First-principles data

* GaN(10-10) with F singly capping each top Ga and H singly capping each top N, after replacing 6.1 N per nm² with 3 F each, reaction N(surface) + 3 HF(g) → 3 F(surface) + NH3(g), in-plane supercell area: 0.99 nm2: rev-vdW-DF2//r²SCAN+rVV10 (remark: not checked against measurements) average ΔE of reaction over the coverage range from zero to the present coverage -1.54 eV, interval-averaged reaction energy (coverage from 4.1/nm² to the current coverage) -2.01 eV
* Rh(100) + 7.0 N/nm² (adsorbed on the bare surface), reaction N(g) → N(surface), in-plane supercell area: 1.15 nm2: r²SCAN+rVV10 (remark: this method missed its lab check; its electronic state is in doubt; r2SCAN+rVV10's magnetism here may be an artefact) average ΔE of reaction over the coverage range from zero to the present coverage -5.46 eV
* Si(111), with one F on each top Si atom, after adsorbing 3.5 F per nm², reaction HF(g) → F(surface) + 1/2 H2(g), 1.15 nm² cell: HSE06//r²SCAN+rVV10 (remark: r2SCAN+rVV10 missed its lab check on metals; a rebuilt layer, which a real surface needn't reach) average ΔE of reaction over the coverage range from zero to the present coverage -0.74 eV
* (11-20) face of 4H-SiC, initially bare, after uptake of 18.6 F per square nanometre, reaction HF(g) → F(surface) + 1/2 H2(g), in-plane supercell area: 1.07 nm2: RPBE//r²SCAN+rVV10 (remark: r2SCAN+rVV10 missed its lab check on metals; a rebuilt layer, which a real surface needn't reach) average ΔE of reaction over the coverage range from zero to the present coverage -1.03 eV
* O-covered ZrN(100) at a coverage of 9.5 O atoms/nm², starting from the clean surface, reaction H2O(g) → O(surface) + H2(g), in-plane supercell area: 0.84 nm2: r²SCAN+rVV10 (remark: not checked against measurements; a rebuilt layer, which a real surface needn't reach; the slab may be too thin) average ΔE of reaction over the coverage range from zero to the present coverage -1.74 eV
* initially bare Ge(100), with buckled dimers (p(2×2)), after adsorbing 1.6 I per nm², reaction 1/2 I2(g) → I(surface), 1.28 nm² cell: rev-vdW-DF2//r²SCAN+rVV10 (remark: r2SCAN+rVV10 missed its lab check on metals) average ΔE of reaction over the coverage range from zero to the present coverage -1.48 eV
* initially clean α-Al2O3(1-102) slab in which 1.6 oxygen atoms per nm² have each been exchanged for 2 Cl, reaction O(surface) + 2 HCl(g) → 2 Cl(surface) + H2O(g), in-plane supercell area: 1.22 nm2: HSE06//r²SCAN+rVV10 (remark: not checked against measurements; a rebuilt layer, which a real surface needn't reach) average ΔE of reaction over the coverage range from zero to the present coverage -1.12 eV, interval-averaged reaction energy (coverage from 0.8/nm² to the current coverage) -1.33 eV
* AlN(0001), with three F for every four top Al atoms, after replacing 1.0 N per nm² by 3 F each, reaction N(surface) + 3 HF(g) → 3 F(surface) + NH3(g), 1.00 nm² cell: RPBE//r²SCAN+rVV10 (remark: not checked against measurements; a rebuilt layer, which a real surface needn't reach; the polar slab has an unscreened field) average ΔE of reaction over the coverage range from zero to the present coverage -3.19 eV
* F-modified monoclinic ZrO2(001) carrying 7.5 bridging F per nm², after each of 2.8 O per nm² was replaced by 2 F, reaction O(surface) + F2(g) → 2 F(surface) + 1/2 O2(g), in-plane supercell area: 1.07 nm2: r²SCAN+rVV10 (remark: not checked against measurements; a rebuilt layer, which a real surface needn't reach) average ΔE of reaction over the coverage range from zero to the present coverage -4.91 eV
* Ta(110) + 1.1 Cl/nm² (adsorbed on the bare surface), reaction Cl(g) → Cl(surface), in-plane supercell area: 0.92 nm2: rev-vdW-DF2//r²SCAN+rVV10 (remark: r2SCAN+rVV10 missed its lab check) average ΔE of reaction over the coverage range from zero to the present coverage -4.77 eV
* originally adsorbate-free β-Si3N4(10-10) following uptake of 1.5 H atoms nm⁻², reaction 1/2 H2(g) → H(surface), in-plane supercell area: 1.32 nm2: r²SCAN+rVV10 (remark: not checked against measurements) average ΔE of reaction over the coverage range from zero to the present coverage -1.63 eV
* hydroxylated bixbyite Y2O3 (111) surface, bridging OH density 3.1 nm⁻², following replacement of 1.0 OH nm⁻² by Br, reaction OH(surface) + 1/2 Br2(g) → Br(surface) + 1/2 O2(g) + 1/2 H2(g), in-plane supercell area: 1.94 nm2: RPBE//r²SCAN+rVV10 (remark: not checked against measurements) average ΔE of reaction over the coverage range from zero to the present coverage 0.89 eV